Simulation summary

Calculations on H$_{2}$* + Cl* → HCl* + H* on Al/Ir-terminated IrAl(110) with a Cl precoverage of 7.8 per nm² (lateral cell area: 1.02 nm²) with rev-vdW-DF2 (remark: not checked against measurements; the layer rearranges into a higher form than its reference, and a lower one may exist) yield a reaction energy at infinite separation of the adsorbed species of -0.53 eV. Calculations on the reaction CH* → C* + H* on Rh(100) with r2SCAN+rVV10//rev-vdW-DF2 (remark: not checked against measurements) yield a reaction energy at infinite separation of the adsorbed species of -0.31 eV. Calculations on the reaction HCOOH* → CHOH* + O* on Mo(321) precovered with 1.8 acac per nm² (1.67 nm² cell, acac: acetylacetonate) with RPBE//rev-vdW-DF2 (remark: not checked against measurements; the layer has a lower arrangement that the search missed) yield a reaction energy at infinite separation of the adsorbed species of -1.01 eV. Calculations on the reaction HCOOH* → HCO* + OH* on Ru(10-15) precovered with 8.9 O per nm² (1.35 nm² cell) with rev-vdW-DF2 (remark: not checked against measurements; the layer rearranges into a higher form than its reference, and a lower one may exist; the search may have missed a lower arrangement of the layer) yield a reaction energy at infinite separation of the adsorbed species of 0.26 eV. With r2SCAN+rVV10//rev-vdW-DF2, we obtain for CCOH* → CCO* + H* on Al/Cu-terminated η2-CuAl(001) (axes b < c < a) (remark: not checked against measurements) a reaction energy at infinite separation of the adsorbed species of -0.52 eV. With r2SCAN+rVV10//rev-vdW-DF2, we obtain for the reaction Si2H6* → 2 SiH3* on Ir(111) precovered with 1.9 hfac per nm² (1.61 nm² cell, hfac: hexafluoroacetylacetonate) (remark: not checked against measurements; an adsorbed state may be short-lived; only a state on top of the layer, and a chemisorbed one may have been missed; it may split as it lands; a bond is so stretched that an adsorbate may be little more than its pieces) a reaction energy at infinite separation of the adsorbed species of -3.66 eV. Calculations on the etch step (*Ge)GeH2Cl → *GeCl + GeH2(g) (GeH2 leaving) on Ge(111) with a single hydrogen atom chemisorbed on each first-layer germanium atom (1.25 nm² slab model) with r2SCAN+rVV10 (remark: this method missed its lab check on desorption) yield a ΔE for the reaction giving separated products of 2.29 eV. With RPBE//rev-vdW-DF2, we obtain for adsorbed SiH$_{3}$Cl → adsorbed SiH$_{3}$ + adsorbed Cl on Ni/Si-terminated NiSi(111) bearing 0.6 iPr-dad ligands per nm² (1.54 nm² cell, iPr-dad: 1,4-diisopropyl-1,4-diazabutadiene) (remark: not checked against measurements; an adsorbed state may be short-lived) a reaction energy at infinite separation of the adsorbed species of -1.24 eV. Calculations on the reaction B-C + CH3OH → B-OCH3 + H-C of one molecule with one B-C bond in amorphous SiBCN with 8 at.% H (Si$_{28}$B$_{24}$N$_{54}$C$_{8}$H$_{10}$ model) (typical-bond average, N = 3) with PBE0-D3(BJ) on r2SCAN+rVV10 geometries (remark: the same calculation in r2SCAN+rVV10 missed its lab check on reaction energies; the glass is a bond-switching model; this glass's gap and easiest reactions may be those of defects; many such bonds gave no path) yield a reaction energy ΔE referenced to the isolated molecule and the bare glass, negative if favorable of 0.58 eV. Calculations on the reaction Zn-O + HCl → Zn-Cl + H-O of one molecule with one Zn-O bond in ZnSnO$_{3}$ in non-crystalline form (one representative bond, r = 2.1 Å, attacked atom Zn (neighbors O ×6), leaving atom O (neighbors Zn ×3, Sn ×1, angles to the bond 89°/107°/148°)) with r2SCAN+rVV10 (remark: this method missed its lab check on reaction energies; a learned potential made the glass; other bonds change too; the search is unsure in glasses with a metal; the molecule falls apart with no barrier; the energy may include a settling of the glass) yield a reaction energy ΔE referenced to the isolated molecule and the bare glass, negative if favorable of 0.80 eV. Calculations on H transfer from adsorbed CCHCHCHCC to the Si/Ti-terminated C54-TiSi$_{2}$(131) surface (unit cell with a < b < c) to give CCCHCHCC* and H* with r2SCAN+rVV10//rev-vdW-DF2 (remark: not checked against measurements) yield a reaction energy at infinite separation of the adsorbed species of 0.43 eV. Calculations on the reaction Al(dmap)(CH3)* → Al(dmap)* + CH3* on Al-terminated NiAl(100) (dmap: 1-dimethylamino-2-propoxide) with RPBE//rev-vdW-DF2 (remark: this method puts whole depositions too far uphill) yield a reaction energy at infinite separation of the adsorbed species of -0.46 eV. Calculations on the surface step H$_{2}$* + Br* → HBr* + H* on Si-terminated HfSi(210) (axes b < c < a) with rev-vdW-DF2 (remark: not checked against measurements) yield a reaction energy at infinite separation of the adsorbed species of 1.38 eV. Calculations on the reaction Al(acac)Cl2* → Al(acac)Cl* + Cl* on Al/Cu-terminated θ-CuAl2(101) (acac: acetylacetonate) with rev-vdW-DF2 (remark: this method puts whole depositions too far uphill) yield a reaction energy at infinite separation of the adsorbed species of -0.45 eV. With rev-vdW-DF2, we obtain for Al(CH$_{3}$)$_{3}$* dissociation to Al(CH$_{3}$)$_{2}$* and CH$_{3}$* on the Al-terminated Al$_{3}$Ti(110) surface at a precoverage of 15.0 F nm⁻² (lateral cell area: 1.4 nm²) (remark: this method puts whole depositions too far uphill; the surface itself rearranges; the layer rearranges into a lower form than its reference; the layer has a lower arrangement that the search missed; may include a further rebuilding of the surface) a reaction energy at infinite separation of the adsorbed species of -1.58 eV. With RPBE//rev-vdW-DF2, we obtain for the reaction CH2N* → HCN* + H* on Si-terminated Mo3Si(110) precovered with 17.7 Si per nm² (1.35 nm² cell) (remark: not checked against measurements; the surface itself rearranges; the layer rearranges into a higher form than its reference, and a lower one may exist; the layer rearranges into a lower form than its reference; the search may have missed a lower arrangement of the layer) a reaction energy at infinite separation of the adsorbed species of 0.61 eV.